Crystal, System, Theory, Remark, Reactive adsorption energy relative to the gas-phase molecule (negative = exothermic) [eV]
"BF₃/Si₀.₅Ge₀.₅(100)-p(2×2), bare surface, buckled dimers", "coverage 0.82 per nm², reacted: split into BF2 (on Ge) and F (on Si), 1 B-F bond opened", HSE06-D3//r²SCAN+rVV10, the same calculation in r2SCAN+rVV10 missed its lab check; one random arrangement of the alloy; other products may be lower, -1.15
"BCl3 adsorbed on hydroxylated wurtzite ZnO(0001), with 5.6 bridging OH per nm²", "coverage 0.92 per nm², reacted: split into BCl (on O) and 2 × Cl (on Zn), 2 B-Cl bonds opened", RPBE-D3//r²SCAN+rVV10, not checked against measurements; the slab has an unscreened polarization field; other products may be lower, -4.84
Si₂Cl₆ adsorption complex on clean Rh(111), "coverage 1.01 per nm², reacted: split into 2 × SiCl2 (on Rh) and 2 × Cl (on Rh), 1 Si-Si and 2 Si-Cl bonds opened", rev-vdW-DF2, the same calculation in r2SCAN+rVV10 missed its lab check; other products may be lower, -5.07
"SiH(NMe2)3 adsorbed on dried amorphous SiO2, with strained, exposed Si and 1.4 free OH per nm²", "coverage 0.69 per nm², reacted: split into SiC4H13N2 (on O) and C2H6N (on Si), 1 Si-N bond opened", HSE06-D3//r²SCAN+rVV10, "the same calculation in r2SCAN+rVV10 missed its lab check; one small patch, and a learned potential made the glass; the surface is metastable, as it has a lower form; other products may be lower", -3.90
MoO₂Cl₂ on the clean rutile TiO₂(110) surface, "coverage 0.87 per nm², reacted: split into MoO2Cl (on O and Ti) and Cl (on Ti), 1 Mo-Cl bond opened", HSE06-D3//r²SCAN+rVV10, not checked against measurements; depends on the slab's thickness; other products may be lower, -2.26
SOCl₂ adsorbed on silicon (100)-(2×1) terminated with one H per dimer atom, "coverage 0.85 per nm², reacted: split into SOCl (on Si) and Cl (on Si), 1 S-Cl bond opened", rev-vdW-DF2//r²SCAN+rVV10, not checked against measurements; other products may be lower, -1.69
"XeF₂/TiN(100), clean surface", "coverage 0.86 per nm², reacted: split into Xe (on Ti) and 2 × F (on Ti), 2 Xe-F bonds opened", r²SCAN+rVV10, this method missed its lab check, -8.21
"MeSO3H adsorbed on hydroxylated α-Al2O3(0001), with 15.3 bridging OH per nm²", "coverage 0.73 per nm², reacted: split into CH3SO3 (unbound) and H (on O), 1 O-H bond opened", RPBE-D3//r²SCAN+rVV10, not checked against measurements; other products may be lower, -1.43
SiH(NMe2)3 adsorbed on bare β-Ga2O3(010), "coverage 0.73 per nm², reacted: split into SiC4H12N2 (on Ga and O), H (on Ga) and C2H6N (on Ga), 1 Si-H and 1 Si-N bonds opened", r²SCAN+rVV10, "not checked against measurements; the surface is metastable, as it has a lower form; other products may be lower", -3.91
"CO adsorbed on bare cubic TaN(100), distorted", "coverage 0.65 per nm², reacted: CNO (with N from the surface, on Ta)", rev-vdW-DF2, "the same calculation in r2SCAN+rVV10 missed its lab check; the thin slab distorts; the surface is metastable, as it has a lower form; other products may be lower", -2.64
"H₂S adsorbed on the hydroxylated (1̄11) surface of monoclinic HfO₂ carrying 2.3 terminal OH, 2.3 bridging OH and 2.3 H₂O per nm²", "coverage 0.76 per nm², reacted: split into SH (on Hf) and H (on O), 1 S-H bond opened", rev-vdW-DF2//r²SCAN+rVV10, not checked against measurements; other products may be lower, -0.58
"HfCl4 adsorbed on W(110), with half a layer of O in threefold hollows (2×1)", "coverage 0.88 per nm², reacted: split into HfCl3 (on O and W) and Cl (on W), 1 Hf-Cl bond opened", rev-vdW-DF2, not checked against measurements; other products may be lower, -2.06
trisilylamine adsorbed on bare Ru(0001), "coverage 0.99 per nm², reacted: split into Si3NH6 (on Ru) and 3 × H (on Ru), 3 Si-H bonds opened", rev-vdW-DF2, the same calculation in r2SCAN+rVV10 missed its lab check, -7.30
MgCp2 adsorbed on bare Co(0001), "coverage 1.19 per nm², reacted: split into MgC5H5 (on Co) and C5H5 (on Co), 5 Mg-C bonds opened", rev-vdW-DF2, the same calculation in r2SCAN+rVV10 missed its lab check; other products may be lower, -2.60
acetic acid adsorbed on bare rutile SnO2(110), "coverage 0.78 per nm², reacted: split into C2H3O2 (on Sn) and H (on O), 1 O-H bond opened", ωB97M-V//r²SCAN+rVV10, depends on the slab's thickness; other products may be lower, -3.30
acetylacetone (enol) adsorbed on bare GaN(10-10), "coverage 1.01 per nm², reacted: split into C5H7O2 (on Ga) and H (on N), 1 O-H bond opened", rev-vdW-DF2//r²SCAN+rVV10, not checked against measurements; other products may be lower, -3.13
"Si2Cl6 adsorbed on AlN(0001), with NH2 on three in four of the top Al atoms and NH3 on the rest", "coverage 1.00 per nm², reacted: split into Si2NH2Cl5 (with NH2 from the surface, unbound) and Cl (on Al), 1 Si-Cl bond opened", RPBE-D3//r²SCAN+rVV10, not checked against measurements; the slab has an unscreened polarization field; other products may be lower, -1.37
HF adsorbed on Mo(110)-(2×1)-O with 0.5 ML O in threefold hollows, "coverage 0.89 per nm², reacted: split into F (on Mo) and H (on Mo), 1 F-H bond opened", rev-vdW-DF2, not checked against measurements; other products may be lower, -1.35
Sn(NMe2)4 adsorbed on amorphous InGaZnO4 with 6.9 OH per nm², "coverage 0.86 per nm², reacted: SnC8H25N4 (with H from the surface, on Ga and O)", ωB97M-V//r²SCAN+rVV10, "not checked against measurements; one small patch, and a learned potential made the glass; the surface is metastable, as it has a lower form; other products may be lower", -2.52
"EtCOOH adsorbed on bare NiSi(010), in the setting Pnma, whose b is the shortest axis", "coverage 0.89 per nm², reacted: split into C3H5O (on Ni and Si) and OH (on Si), 1 C-O bond opened", vdW-DF2, "not checked against measurements; the thin slab distorts; the surface is metastable, as it has a lower form; other products may be lower", -2.22
SbCl₃ adsorption complex on clean Cu(111), "coverage 1.14 per nm², reacted: split into Sb (on Cu) and 3 × Cl (on Cu), 3 Sb-Cl bonds opened", r²SCAN+rVV10, this method missed its lab check; other products may be lower, -4.02
HCl adsorbed on bare Ti(0001), "coverage 0.84 per nm², reacted: split into Cl (on Ti) and H (on Ti), 1 Cl-H bond opened", rev-vdW-DF2, the same calculation in r2SCAN+rVV10 missed its lab check; the program warned about an electronic state, -4.01
F₂/β-Si₃N₄(0001) with 6.0 F nm⁻² and 6.0 NH nm⁻², "coverage 0.67 per nm², reacted: split into F (on N) and F (on Si), 1 F-F bond opened", rev-vdW-DF2//r²SCAN+rVV10, not checked against measurements; other products may be lower, -2.17